Simulation summary

[r2SCAN] Ga5AlAs4Sb2 (space group Pmm2), neutral missing As atom (VAs) (site 2 of 4), 24-atom cell: average nearest-neighbor outward relaxation at the defect site = -0.153 Å, maximum atomic displacement in the host lattice = 1.033 Å
[PBEsol] GaAl3N2As2 (space group Pm), neutral missing N atom (VN) (next to 4 Al), 32-atom cell: electronic DOS in a window of about ±0.4 eV centered on the Fermi energy = 0.120 states/eV per atom